With HSE, we obtain for the vacancy–vacancy complex (VO–VO) in ordered Hf0.5Zr0.5O2 (#7) (on the O site with 2 Hf + 1 Zr neighbours at a mean 2.11 Å and the O site with 2 Hf + 2 Zr neighbours at a mean 2.19 Å, net spin 0 μB at charge +2 and 1 μB at charge +1) (remark: such barriers missed their lab check, and real ones can be far lower) a Marcus electron-capture barrier, q = +2 of 0.07 eV.
Calculations on the reaction O-VOCl2* + NH3 → O-VOCl(NH2)* + HCl (co-reactant's ligand exchange; following O-H* + VOCl3 → O-VOCl2* + HCl; the grafted V is bonded to one O of the surface) on silanol-terminated SiO2(101) in the α-cristobalite structure, α_OH = 4.9 OH/nm² (single silanols only) (surface supercell of 1.63 nm²) with transition-state theory on RPBE//r2SCAN+rVV10 (remark: r2SCAN+rVV10 missed its lab check on barriers) yield a log10(k/s⁻¹) from the adsorbed state at 300 °C of 3.9.
Calculations on Al diffusion along the Σ13 (510)[001] symmetric tilt grain boundary in fcc Cu with RPBE (remark: the same calculation in r2SCAN missed its lab check; may depend on the cell's width) yield an activation energy in the easiest direction minus the bulk value of -1.09 eV and a segregation-corrected activation energy difference, Q_gb + E_seg − Q_bulk (easiest direction) of -1.18 eV.
With GGA-PBEsol, we obtain for B3-type BeO with Zn at 8.33% cation-site occupancy (no applied stress, one SQS realization with cell contents Be44Zn4O48) (remark: not checked against measurements) a cell length a of 3.862 Å.
Calculations on a Zn atom (bonded to 4 O at 1.90 to 2.13 Å) in amorphous oxide with a metal composition of In:Ga:Zn = 5:1:6 (non-defective cell, melt-quench realization 5) with r²SCAN (remark: such values missed their lab check; a learned potential made the glass) yield a C_Q (e²qQ/h) of ⁶⁷Zn of 24.8 MHz and a η_Q of 0.65.
Calculations on a manganese atom occupying a gallium lattice site (MnGa) in ordered Ga0.875Al0.125As (#216) (atomically ordered alloy, substitution at the 4a Wyckoff site, 4 neighbouring As atoms, average site–As distance 2.46 Å, atoms exchanged with the pure elements) with HSE (remark: a hybrid suits this metal reservoir poorly; not checked against measurements) yield a defect formation energy with E_F halfway between the VBM and CBM of 0.04 eV, a most stable charge state with the Fermi level at midgap of -1 e, a defect formation energy at the valence band maximum (q = 0) of 0.50 eV and a defect formation energy at the valence band maximum (q = -1) of 0.78 eV.
With RPBE on r2SCAN geometries, we obtain for an iron atom occupying a titanium lattice site (FeTi) in Ti2CN (#141) (atomically ordered alloy) (remark: not checked against measurements) a Fe impurity formation energy, referenced to bulk Fe and bulk Ti of 3.89 eV.
With rev-vdW-DF2, we obtain for CHCCHCC* → CCCHCC* + H* on O-precovered Al/Co-terminated CoAl(110) (4.4 O/nm²) (A = 0.91 nm²) (remark: not checked against measurements; the layer rearranges into a lower form than its reference) a reaction energy with each species adsorbed separately of -0.37 eV.
Calculations on H interstitial in amorphous In-Sn-Zn-O (In:Sn:Zn = 3:1:2) (charge +1, hydroxyl O bonded to Zn at 1.99 Å and In at 2.23 and 2.26 Å, next O at 1.72 Å from H) with r²SCAN (remark: a learned potential made the glass; this method's wavenumbers just missed their lab check) yield a harmonic O-H stretching frequency of 3063 1/cm, a length of the O–H bond of 0.999 Å and a q_Bader(H) of 0.61 e.
Calculations on Ru deposited on Ru(10-11) by thermal ALD, precursor Ru(chd)(CO)3, first co-reactant O2, second co-reactant H2 (doses: 10 Pa for 2 s then 100 Pa for 10 s then 100 Pa for 10 s, with 5 s purges, chd: 1,3-cyclohexadiene) with a mean-field microkinetic model on r2SCAN+rVV10//rev-vdW-DF2 (worse than guessing on published processes) (remark: this model missed its lab check; the precursor already loosens a ligand as it lands; the model has no sink for the precursor's carbon, so any that stays limits growth; saturation is unsure, as dense layers rebuild the surface; self-limited growth) yield a net number of Ru atoms deposited per unit area per cycle at 100 °C of 3.8 atoms/nm².
With ωB97X-D3(BJ), we obtain for the pre-reaction complex of the gas-phase ligand exchange Mo(CH3)Cl4 + Al(CH3)3 → Mo(CH3)2Cl3 + Al(CH3)2Cl (in the doublet electronic state) an Al-Cl internuclear distance for the bond formed in going from reactants to products of 2.56 Å and an Al-Cl Mayer bond order (bond formed by the reaction) of 0.30.
Calculations on an interstitial helium atom (He_i) in TaN (#189) (most favorable position, He surrounded by 4 Ta and 6 N atoms) with r²SCAN yield a closest He-Ta contact of 1.97 Å, a closest He-N contact of 2.26 Å and a shortest distance from He to any Ta site of the undistorted host lattice of 1.80 Å.
Calculations on a cadmium atom occupying a molybdenum lattice site (CdMo) in Mo2C (#60) with optB86b-vdW on r2SCAN geometries (remark: not checked against measurements) yield a Cd impurity formation energy, referenced to bulk Cd and bulk Mo of 2.83 eV.
Calculations on the product complex of the gas-phase ligand exchange Ta(N(CH3)2)5 + Si2H6 → TaH(N(CH3)2)4 + CH3N(CH3)SiH2SiH3 (spin-zero state) with ωB97X-D3(BJ) yield a ΔS with respect to the free reactants at 298 K and 1 bar of -205.4 J/(mol K) and a sum of Hirshfeld atomic charges Σq over the fragment from reactant 1 of 0.09 e.
Calculations on the gas-phase reaction RhCp(CO)(NCMe) → RhCp(NCMe) + CO (NCMe: acetonitrile) with a collision-limit estimate on r2SCAN-D4//PBE0-D3(BJ) (remark: not checked against measurements) yield an upper-limit estimate of log10(k_∞ / s⁻¹) at T = 300 °C of -2.8 and an upper-limit estimate of log10(k_∞ / s⁻¹) at T = 400 °C of 0.4.
With rev-vdW-DF2, we obtain for dissociation of adsorbed WCl5 into WCl4* and Cl* on Si-terminated WSi2(112) (tetragonal phase) bearing 4.8 CH3 per nm² (A = 1.24 nm²) (remark: the surface itself rearranges; the layer rearranges into a higher form than its reference, and a lower one may exist; getting through the layer probably has a higher barrier) a W-Cl bond length in the transition state (breaking bond) of 3.26 Å, an imaginary frequency of the transition state (magnitude, rigid slab) of 76 1/cm, a net Bader charge of the adsorbate at the transition state of -1.00 e and a ZPVE correction to the forward barrier height of -0.01 eV.